orthorhombic O4 Pb2 Sb1 Tl1 [Pmn21], light: 405, lifetime: 1, gap: HSE06, bands: semilocal
functional: a photovoltaic cell's simulation (drift-diffusion, with HSE06's gap and AMSET on r2SCAN's bands)
η_PV (405 nm laser illumination): 50.8 %
open-circuit photovoltage under laser excitation at 405 nm: 2.20 V
zero-bias spectral responsivity (SR) at a laser wavelength of 405 nm: 291 mA/W
FF (laser, λ = 405 nm): 79 %

InBS3 [R32]
functional: r2SCAN+rVV10
theoretical electronic band gap: 0.00 eV

trigonal O4 P2 Sn3 [P3]
functional: r2SCAN+rVV10
mass loss as O2 in the first decomposition step: 13.3 %

trigonal C4 Co1 [P-3m1]
functional: r2SCAN+rVV10
calculated density: 4.53 g/cm3
energy above the convex hull of competing phases: 296 meV atom⁻¹
atomisation energy per atom: 6.87 eV/atom
density of states at the Fermi level: 0.10 per eV per atom

trigonal H6 Na2 Si1 [P-3m1], (10-11) face
functional: DFT (r2SCAN)
surface energy: 0.25 J m⁻²

orthorhombic Ge9 Ta1 [Cmcm]
functional: DFT (r2SCAN)
average volume per atom: 21.9 Å³ per atom

orthorhombic N1 O1 P1 [I212121]
functional: diffusion Monte Carlo on cohesion (with LDA's fixed nodes)
cohesive energy E_coh from diffusion quantum Monte Carlo: 4.94 eV/atom

monoclinic Al1 B1 Mn1 O5 [P21/c]
functional: r2SCAN+U
calculated density: 4.16 g/cm3
energy above the convex hull of competing phases: 8 meV atom⁻¹